Calculated properties

Within rigid-ion Morse (force field), ZrSi3O8 in Fmm2, No. 42 (biaxially strained by -1.5% in the (100) plane) is found to have a strain energy E_s of 3.602 meV/atom and a mean in-plane stress σ_∥ (positive = tensile) of -1.780 GPa.